DFT results

Task: estimate the r2SCAN with the gap of HSE06, with independent particles result for wurtzite-derived WZn₃N₄.
Answer: optical constant k of the film at 365 nm 0.00 and refractive index n of the film at 365 nm 2.84

Q: What does r2SCAN, with independent particles give for Hf4Fe2In5 in P2/m?
A: The optical constant k of the film at 365 nm is 2.97 and the refractive index n of the film at 365 nm is 2.86.

Q: What does r2SCAN+rVV10 with the gap of HSE06, with independent particles give for cubic boron monoarsenide in F4̄3m, no. 216?
A: The optical constant k of the film at 365 nm is 0.00 and the refractive index n of the film at 365 nm is 3.40.

Task: estimate the r2SCAN with the gap of HSE06, with independent particles result for BeAg₂SiTe₄ in I4̄, no. 82.
Answer: optical constant k of the film at 365 nm 0.89 and refractive index n of the film at 365 nm 3.74

Q: What does r2SCAN with the gap of HSE06, with independent particles give for AlSbO3 in R-3?
A: The optical constant k of the film at 365 nm is 0.00 and the refractive index n of the film at 365 nm is 2.10.

Q: What does r2SCAN with the gap of HSE06, with independent particles give for GaAcO₃ in Pm3̄m, no. 221?
A: The optical constant k of the film at 365 nm is 0.00 and the refractive index n of the film at 365 nm is 2.12.

Q: What does r2SCAN, with independent particles give for Ni5O4(AsO4)2 in C2/m?
A: The optical constant k of the film at 365 nm is 0.89 and the refractive index n of the film at 365 nm is 2.30.

Q: What does r2SCAN+rVV10, with independent particles give for ZnSr₂Li₂ in Immm, no. 71?
A: The optical constant k of the film at 365 nm is 1.67 and the refractive index n of the film at 365 nm is 0.70.